Computed values

At the r2SCAN level, orthorhombic Li$_{2}$CaBeF$_{6}$ (Cmc2$_{1}$) shows a density ρ of 2.79 g cm⁻³, an E$_{compound}$ − E$_{competing}$ phases of 52 meV atom⁻¹ and a cohesive energy of 4.98 eV/atom.
At the r2SCAN level, Sr3Cu2O4 (Amm2) shows a volume per atom of 18.1 Å³/atom.